## monoclinic Y₂TmCs₃Te₆ in C2/m, #12
r²SCAN+rVV10 results
volume: 39 Å³/atom

## MgPd5As in P4/mmm
r2SCAN meta-GGA results
unscreened intraband plasma energy: 4.52 eV
minimum unscreened plasma energy over polarizations: 4.26 eV
localized surface plasmon resonance quality factor −ε_1/ε_2 at 633 nm: 0.31
solar absorptance of an opaque sample: 39 %
visible light transmittance of a 10 nm film: 22 %
hyperbolic window width: 0.00 eV

## tetragonal Sc₄Y₂Ge₃O₂ in I4/mmm, #139
r2SCAN meta-GGA results
principal component of the electric field gradient at the oxygen site: -0.24 ×10²¹ V/m²
EFG asymmetry (O): 0.00
abs(C_Q) for O: 0.150 MHz
position of the highest-frequency peak in the oxygen NQR spectrum: 0.045 MHz

## Pb2FePaO8 in Cmmm
HSE06 hybrid DFT results
computed band-gap energy: 2.1 eV

## tetragonal Ag₂BaF₈ in I422, #97
HSE06 hybrid DFT results
computed minimum direct band gap: 3.87 eV
computed band gap including spin-orbit coupling: 3.74 eV

## trigonal RhGeSbO₆ in P3̄1c, #163
r2SCAN meta-GGA results
abs(C_Q) for O: 8.52 MHz
position of the highest-frequency peak in the oxygen NQR spectrum: 2.52 MHz

## cubic Ca₄Rb₃F₁₂ in Im3̄, #204
r2SCAN meta-GGA results
net magnetic moment μ: 0.1 μB per atom

## grattarolaite (Fe₃O₇P) in R3m, #160
GW (G₀W₀@r²SCAN) results
computed minimum direct band gap: 3.41 eV
computed band gap including spin-orbit coupling: 3.40 eV
quasiparticle residue at the top of the valence band: 0.72
Z(CBM): 0.63

## Ca4Ag3Sn in Pmm2
r2SCAN meta-GGA results
principal component of the electric field gradient at the tin site: 13.8 ×10²¹ V/m²
EFG asymmetry (Sn): 0.28

## Pt8Zn2Ge in C2/m
r2SCAN meta-GGA results
abs. cross section per particle volume (small sphere in water, 400–700 nm): 15 μm²/μm³
abs. cross section per particle volume (small sphere in water, 700–1350 nm): 4.0 μm²/μm³

## La2Au3Al4Si2 in Cmmm
r2SCAN meta-GGA results
average atomic basin volume of lanthanum from Bader analysis: 22.1 Å3
average atomic basin volume of gold from Bader analysis: 34.2 Å3
average atomic basin volume of aluminum from Bader analysis: 8.4 Å3
average atomic basin volume of silicon from Bader analysis: 21.5 Å3

## hexagonal ZnMn₄SiC₂ in P6̄m2, #187
r2SCAN meta-GGA results
average atomic basin volume of manganese from Bader analysis: 9.6 Å3
average atomic basin volume of zinc from Bader analysis: 15.5 Å3
average atomic basin volume of silicon from Bader analysis: 15.2 Å3
average atomic basin volume of carbon from Bader analysis: 9.1 Å3